{"compound": "(112̄0) Al₂Pd₄YCa surface", "space_group": "#187", "system": "4.3 Å thick film", "method": "HSE12s", "remark": "doubtful", "density of states within about 0.2 eV of the Fermi level [states/eV per atom]": 0.501}
{"compound": "BaPtGa", "space_group": "P213", "system": "(001) surface, 3.4 Å film", "method": "r2SCAN+rVV10+SOC", "remark": "doubtful", "density of states within about 0.2 eV of the Fermi level [states/eV per atom]": 0.698}